{"formula": "Pm-3m SrTiO3(100) on P4/nmm LaCuOS(102)", "xc": "r2SCAN+rVV10 with HSE06 band edges", "valence band offset (SrTiO₃ relative to LaCuOS) [eV]": -1.91, "conduction band offset (SrTiO₃ relative to LaCuOS) [eV]": -1.43}
{"formula": "Pnma Na₂S₅ (110)/I-42d CuInS₂ (110) heterojunction", "xc": "r2SCAN+rVV10 with HSE06 band edges", "valence band offset (Na₂S₅ relative to CuInS₂) [eV]": -0.509, "conduction band offset (Na₂S₅ relative to CuInS₂) [eV]": 1.08}
{"formula": "P-3m1 SrMg₂Bi₂ (0001)/R-3m Bi₂Se₃ (0001) heterojunction", "xc": "r2SCAN+rVV10 with HSE06 band edges", "valence band offset (SrMg₂Bi₂ relative to Bi₂Se₃) [eV]": 1.69, "conduction band offset (SrMg₂Bi₂ relative to Bi₂Se₃) [eV]": 2.03}
{"formula": "I-42d CuGaSe₂ (110)/Fd-3m Si (100) heterojunction, coincidence cell 3", "xc": "r2SCAN+rVV10 with HSE06 band edges", "valence band offset (CuGaSe₂ relative to Si) [eV]": -0.126, "conduction band offset (CuGaSe₂ relative to Si) [eV]": 0.122}
{"formula": "P21/m ZrS3(001) on Fm-3m Mg2Si(110)", "xc": "r2SCAN+rVV10 with HSE06 band edges", "valence band offset (ZrS₃ relative to Mg₂Si) [eV]": -1.05, "conduction band offset (ZrS₃ relative to Mg₂Si) [eV]": 0.382}
{"formula": "P-4m2 InGaAs₂ (100) [zincblende (110)]/P4₂/mnm RuIn₃ (101) heterojunction", "xc": "r2SCAN+rVV10 with HSE06 band edges", "valence band offset (InGaAs₂ relative to RuIn₃) [eV]": 0.0487, "conduction band offset (InGaAs₂ relative to RuIn₃) [eV]": 0.0485}
{"formula": "Fm-3m PbSe (110)/I-42d CuInS₂ (110) heterojunction", "xc": "r2SCAN+rVV10 with HSE06 band edges", "valence band offset (PbSe relative to CuInS₂) [eV]": 0.168, "conduction band offset (PbSe relative to CuInS₂) [eV]": -0.709}
{"formula": "Pnma SnSe (100)/R-3c Al₂O₃ (01-12) heterojunction, coincidence cell 2", "xc": "r2SCAN+rVV10 with HSE06 band edges", "valence band offset (SnSe relative to Al₂O₃) [eV]": 3.67, "conduction band offset (SnSe relative to Al₂O₃) [eV]": -3.54}
{"formula": "Amm2 BaTiO₃ (010)/P4/nmm SnO (001) heterojunction", "xc": "r2SCAN+rVV10 with HSE06 band edges", "valence band offset (BaTiO₃ relative to SnO) [eV]": -3.01, "conduction band offset (BaTiO₃ relative to SnO) [eV]": 0.267}
{"formula": "C2/c SnNb₂O₆ (100)/P6₃/mmc MoSe₂ (0001) heterojunction", "xc": "r2SCAN+rVV10 with HSE06 band edges", "valence band offset (SnNb₂O₆ relative to MoSe₂) [eV]": -0.244, "conduction band offset (SnNb₂O₆ relative to MoSe₂) [eV]": 0.835}
{"formula": "C2/m As₂Te₃ (100)/P4/nmm SmSF (001) heterojunction", "xc": "r2SCAN+rVV10 with HSE06 band edges", "remark": "4f levels left out", "valence band offset (As₂Te₃ relative to SmSF) [eV]": 1.78, "conduction band offset (As₂Te₃ relative to SmSF) [eV]": 0.408}
{"formula": "C2/m SrBi₂O₄ (100)/R-3c NdAlO₃ (10-14) heterojunction, coincidence cell 2", "xc": "r2SCAN+rVV10 with HSE06 band edges", "remark": "4f levels left out", "valence band offset (SrBi₂O₄ relative to NdAlO₃) [eV]": 1.65, "conduction band offset (SrBi₂O₄ relative to NdAlO₃) [eV]": -0.491}
{"formula": "Pm-3m PbTiO₃ (110)/P6₃/mmc InGaO₃ (11-20) heterojunction", "xc": "r2SCAN+rVV10 with HSE06 band edges", "valence band offset (PbTiO₃ relative to InGaO₃) [eV]": 1.21, "conduction band offset (PbTiO₃ relative to InGaO₃) [eV]": 0.623}
{"formula": "Fm-3m PbSe (100)/I4/mcm SrS₂ (001) heterojunction", "xc": "r2SCAN+rVV10 with HSE06 band edges", "valence band offset (PbSe relative to SrS₂) [eV]": 2.03, "conduction band offset (PbSe relative to SrS₂) [eV]": -0.0300}
{"formula": "I4/mmm Ca₄Sb₂O (001)/P6₃mc GaN (10-10) heterojunction", "xc": "r2SCAN+rVV10 with HSE06 band edges", "valence band offset (Ca₄Sb₂O relative to GaN) [eV]": 1.87, "conduction band offset (Ca₄Sb₂O relative to GaN) [eV]": 0.0367}
{"formula": "P63/mmc InSe(0001) on P-3m1 Ge2As2Te5(0001)", "xc": "r2SCAN+rVV10 with HSE06 band edges", "valence band offset (InSe relative to Ge₂As₂Te₅) [eV]": -0.825, "conduction band offset (InSe relative to Ge₂As₂Te₅) [eV]": -0.155}
{"formula": "R-3m RbSmSe₂ (10-11)/F-43m GaAs (110) heterojunction", "xc": "r2SCAN+rVV10 with HSE06 band edges", "remark": "4f levels left out", "valence band offset (RbSmSe₂ relative to GaAs) [eV]": -0.120, "conduction band offset (RbSmSe₂ relative to GaAs) [eV]": 1.09}
{"formula": "I4/mmm Ba₂ZrS₄ (001)/P3₂21 SiO₂ (01-11) heterojunction", "xc": "r2SCAN+rVV10 with HSE06 band edges", "valence band offset (Ba₂ZrS₄ relative to SiO₂) [eV]": 1.85, "conduction band offset (Ba₂ZrS₄ relative to SiO₂) [eV]": -4.65}
{"formula": "Pbca HfO₂ (010)/P-1 Ca₂V₂O₇ (101) heterojunction", "xc": "r2SCAN+rVV10 with HSE06 band edges", "valence band offset (HfO₂ relative to Ca₂V₂O₇) [eV]": -1.05, "conduction band offset (HfO₂ relative to Ca₂V₂O₇) [eV]": 0.448}
{"formula": "Fm-3m LiF (100)/P4/nmm LaOF (100) heterojunction, coincidence cell 2", "xc": "r2SCAN+rVV10 with HSE06 band edges", "valence band offset (LiF relative to LaOF) [eV]": -3.12, "conduction band offset (LiF relative to LaOF) [eV]": 2.34}
{"formula": "Ia-3 Ho₂O₃ (110)/F-43m GaP (110) heterojunction", "xc": "r2SCAN+rVV10 with HSE06 band edges", "remark": "4f levels left out", "valence band offset (Ho₂O₃ relative to GaP) [eV]": -2.86, "conduction band offset (Ho₂O₃ relative to GaP) [eV]": 0.460}
{"formula": "I-42d CdSiAs₂ (110)/R-3m RbSmSe₂ (10-11) heterojunction", "xc": "r2SCAN+rVV10 with HSE06 band edges", "remark": "4f levels left out", "valence band offset (CdSiAs₂ relative to RbSmSe₂) [eV]": 1.05, "conduction band offset (CdSiAs₂ relative to RbSmSe₂) [eV]": -0.0115}
{"formula": "Immm Na2PtO2(010) on Fd-3m Ge(110), fit 2", "xc": "r2SCAN+rVV10 with HSE06 band edges", "valence band offset (Na₂PtO₂ relative to Ge) [eV]": -1.77, "conduction band offset (Na₂PtO₂ relative to Ge) [eV]": 0.743}
{"formula": "P4₁2₁2 SiO₂ (101)/Fdd2 PtF₄ (100) heterojunction", "xc": "r2SCAN+rVV10 with HSE06 band edges", "valence band offset (SiO₂ relative to PtF₄) [eV]": -0.957, "conduction band offset (SiO₂ relative to PtF₄) [eV]": 3.30}